DFT results

Q: What does GGA-PBE give for an isolated sheet of ZrSSe?
A: The theoretical Eg is 0.5 eV.

Task: estimate the r²SCAN result for CoPt₂Ni (No. 47).
Answer: total magnetic moment per atom 0.9 μB per atom

Task: estimate the GGA-PBEsol result for CoNiTe₄ (No. 164) (1:1 superlattice).
Answer: ρ_calc 8.009 g/cm³, mean nearest-neighbour distance 2.540 angstrom, cell length a 3.798 angstrom, length of lattice vector c 10.43 angstrom, Ni–neighbour distance averaged over the 6 closest atoms 2.548 angstrom and Co–neighbour distance averaged over the 6 closest atoms 2.532 angstrom

Task: estimate the PBEsol+D3(BJ) result for a sheet of InGaSe2 (remark: doubtful).
Answer: conduction band minimum below the vacuum level 4.3 eV

Q: What does GGA-PBE give for SrPd₂AsSb (No. 107)?
A: The E_f is -0.7 eV/atom.

Task: estimate the GGA-PBEsol result for RbYF₄ (No. 166).
Answer: average volume per atom 17 Å³/atom

Q: What does GGA-PBEsol give for La₂AlGaO₆ (No. 123) (2:2 superlattice)?
A: The E_f is -3.1 eV/atom.

Task: estimate the GGA-PBE result for HgZnSeS (No. 160) (1:1 superlattice) (remark: doubtful).
Answer: c44 17.87 GPa, isotropic Poisson ratio (VRH) 0.338, longitudinal wave velocity of the polycrystalline aggregate 3.487 km s⁻¹, aggregate shear-wave velocity VS 1.726 km s⁻¹ and Debye temperature from elastic constants 196.8 K

Task: estimate the vdW-DF2 result for HfMgZn₄ (No. 216) (1:1 superlattice) (remark: doubtful: it includes the strain energy of another functional's geometry).
Answer: E_f -0.1 eV/atom

Q: What does PBE+D3(BJ) give for MoSSe (P-6m2) (remark: doubtful)?
A: The static k value is 14.

Q: What does GGA-PBEsol give for Hg₂SSe (No. 156) (remark: doubtful)?
A: The E_f is -0.2 eV/atom.

Q: What does MACE-MPA-0 (machine-learned potential) give for CsCaYTe₃ (No. 63)?
A: The GH is 8.30 GPa, the isotropic Young's modulus in the Voigt–Reuss–Hill (VRH) scheme is 21.27 GPa, the isotropic Poisson ratio (VRH) is 0.282, the longitudinal wave velocity of the polycrystalline aggregate is 2.522 km s⁻¹, the aggregate shear-wave velocity VS is 1.390 km s⁻¹ and the Debye temperature from elastic constants is 133.2 K.